r2SCAN predicts that BaRh6B4 (space group P6/mmm, No. 191) has a nearest-neighbour Rh–B distance of 2.15 Å and a nearest-neighbour Ba–Rh distance of 3.19 Å.
r2SCAN+rVV10 predicts that lead zirconate (space group R-3, No. 148) has a nearest-neighbour Zr–O distance of 2.08 Å and a nearest-neighbour Pb–O distance of 2.30 Å.
r2SCAN predicts that Rh4GaSi3 (space group R3, No. 146) has a nearest-neighbour Rh–Si distance of 2.44 Å and a nearest-neighbour Rh–Ga distance of 2.52 Å.
r2SCAN+rVV10 gives Na3TlCl6 (space group P-31c, No. 163) a nearest-neighbour Tl–Cl distance of 2.60 Å and a nearest-neighbour Na–Cl distance of 2.73 Å.
r2SCAN+rVV10 predicts that NbTe3 (space group P21/m) has a shortest Te–Te bond length of 2.78 Å and a nearest-neighbour Nb–Te distance of 2.84 Å.
r2SCAN+rVV10 gives Sr2AlSbTe5 (space group Cmc21, No. 36) a nearest-neighbour Al–Te distance of 2.57 Å, a nearest-neighbour Sb–Te distance of 2.89 Å and a nearest-neighbour Sr–Te distance of 3.33 Å.
r2SCAN+rVV10 gives CdInSnBr5 (space group C2/c, No. 15) a nearest-neighbour Cd–Br distance of 2.61 Å, a nearest-neighbour Sn–Br distance of 2.88 Å and a nearest-neighbour In–Br distance of 3.09 Å.
r2SCAN gives Zr6GeTe2 (space group P-62m, No. 189) a nearest-neighbour Zr–Ge distance of 2.71 Å and a nearest-neighbour Zr–Te distance of 2.93 Å.
r2SCAN predicts that CuNbO3 (space group Pnma) has a nearest-neighbour Cu–O distance of 1.94 Å and a nearest-neighbour Nb–O distance of 1.99 Å.
r2SCAN predicts that FrMn5Se8 (space group C2/m) has a nearest-neighbour Mn–Se distance of 2.51 Å and a nearest-neighbour Fr–Se distance of 3.70 Å.
r2SCAN predicts that GeSi2P4 (space group P-42m) has a nearest-neighbour Si–P distance of 2.28 Å and a nearest-neighbour Ge–P distance of 2.35 Å.
r2SCAN gives PtAu2In6 (space group Immm, No. 71) a nearest-neighbour Pt–In distance of 2.77 Å and a nearest-neighbour Au–In distance of 2.83 Å.
r2SCAN predicts that ZrTi (space group Pnma) has a nearest-neighbour Zr–Ti distance of 2.98 Å.
r2SCAN predicts that Ti5Sn4 (space group P63/mcm, No. 193) has a nearest-neighbour Ti–Sn distance of 2.75 Å and a shortest Ti–Ti bond length of 2.84 Å.
r2SCAN+rVV10 gives Cs2TmNpSe4 (space group P2/m, No. 10) a nearest-neighbour Tm–Se distance of 2.85 Å, a nearest-neighbour Np–Se distance of 2.94 Å and a nearest-neighbour Cs–Se distance of 3.54 Å.
r2SCAN predicts that Ba3Pt4Sn4 (space group I-43m, No. 217) has a nearest-neighbour Pt–Sn distance of 2.62 Å and a nearest-neighbour Ba–Pt distance of 3.45 Å.
r2SCAN predicts that NiPtSb (space group P21/m, No. 11) has a nearest-neighbour Ni–Sb distance of 2.51 Å and a nearest-neighbour Pt–Sb distance of 2.62 Å.
r2SCAN gives La6RuPt3 (space group P21/c, No. 14) a nearest-neighbour La–Ru distance of 2.74 Å and a nearest-neighbour La–Pt distance of 2.87 Å.
r2SCAN predicts that SrIr2Zn9 (space group I41/amd, No. 141) has a nearest-neighbour Ir–Zn distance of 2.57 Å and a nearest-neighbour Sr–Zn distance of 3.35 Å.
r2SCAN predicts that PrSiAs3 (space group Pna21, No. 33) has a nearest-neighbour Si–As distance of 2.31 Å, a shortest As–As bond length of 2.53 Å and a nearest-neighbour Pr–As distance of 3.06 Å.
r2SCAN gives Chevrel-phase NaMo6Se8 a nearest-neighbour Mo–Se distance of 2.52 Å and a nearest-neighbour Na–Se distance of 2.80 Å.
r2SCAN gives ZrCuAuAl (space group P-6m2) a nearest-neighbour Cu–Al distance of 2.55 Å, a nearest-neighbour Au–Al distance of 2.65 Å and a nearest-neighbour Zr–Au distance of 2.79 Å.
r2SCAN+rVV10 predicts that Cs5AgBi2 (space group R-3m) has a nearest-neighbour Ag–Bi distance of 2.74 Å, a nearest-neighbour Cs–Ag distance of 3.85 Å, a nearest-neighbour Cs–Bi distance of 3.85 Å and a shortest Cs–Cs bond length of 4.05 Å.
r2SCAN+U gives Cs2MnZr3O8 (space group R3m, No. 160) a nearest-neighbour Zr–O distance of 2.09 Å, a nearest-neighbour Mn–O distance of 2.13 Å and a nearest-neighbour Cs–O distance of 2.93 Å.
r2SCAN gives ScAu5Zn4 (space group P4/mmm, No. 123) a nearest-neighbour Au–Zn distance of 2.73 Å and a nearest-neighbour Sc–Au distance of 2.90 Å.
r2SCAN+rVV10 gives CsK4I5 (space group Immm) a nearest-neighbour K–I distance of 3.47 Å and a nearest-neighbour Cs–I distance of 3.60 Å.
r2SCAN gives Nb10Ga3Sn3 (space group Fmm2) a shortest Nb–Nb bond length of 2.53 Å, a shortest Ga–Ga bond length of 2.56 Å, a nearest-neighbour Nb–Ga distance of 2.73 Å and a nearest-neighbour Nb–Sn distance of 2.80 Å.
r2SCAN gives Ca2IrGa7 (space group P-4m2, No. 115) a shortest Ga–Ga bond length of 2.49 Å, a nearest-neighbour Ir–Ga distance of 2.53 Å and a nearest-neighbour Ca–Ga distance of 3.16 Å.
r2SCAN+rVV10 gives C7H5Cl2NO (space group P-1, No. 2) a nearest-neighbour H–O distance of 0.99 Å, a nearest-neighbour C–H distance of 1.08 Å, a nearest-neighbour C–N distance of 1.28 Å, a shortest C–C bond length of 1.38 Å and a nearest-neighbour C–Cl distance of 1.73 Å.
r2SCAN+U gives KWF6 (space group P-1) a nearest-neighbour W–F distance of 1.89 Å and a nearest-neighbour K–F distance of 2.82 Å.
r2SCAN predicts that Cs3Ca2H7 (space group I4/mmm, No. 139) has a nearest-neighbour Ca–H distance of 2.29 Å and a nearest-neighbour Cs–H distance of 3.17 Å.
r2SCAN predicts that CeHfTi2O8 (space group I-4, No. 82) has a nearest-neighbour Ti–O distance of 1.85 Å, a nearest-neighbour Hf–O distance of 2.16 Å and a nearest-neighbour Ce–O distance of 2.28 Å.